Crystal & Symmetry & Functional & Bulk elastic modulus [GPa] \\
\hline
rhombohedral Pt3Te2 & R32 & r2SCAN+rVV10 & 126 \\
schafarzikite-type NiSb2O4 & - & r2SCAN+U & 65 \\
triclinic PbHf15O32 & P1 & r²SCAN & 197 \\
cubic Li2ZnNi3O8 & P2_13 & r²SCAN & 152 \\
rhombohedral La4IrCu2Si3HCl & R3m & GGA-PBEsol & 80 \\
orthorhombic BaPd3Si & Imma & r²SCAN & 94 \\
cubic Hf2MnIr & Fm-3m & r²SCAN & 203 \\
monoclinic RbYSiS4 & P2_1 & r²SCAN & 27 \\
SbB5As4O20 & I-4 & r²SCAN & 54 \\
hexagonal TaNb2AuC2S & P-6m2 & r²SCAN & 199 \\
monoclinic BiInSn6Te8 & Pm & r²SCAN & 26 \\
NaGdTiO4 & Pbcm & r²SCAN & 118 \\
tetragonal Sc2Al2S2F7 & I4/mmm & r²SCAN & 106 \\
rhombohedral ordered MgTe0.25Se0.75 & R3m & r2SCAN+rVV10 & 47 \\
tetragonal Tl12Ru12O41 & I-4m2 & r²SCAN & 160 \\
monoclinic PdGaF7 & C2/c & r2SCAN+rVV10 & 37 \\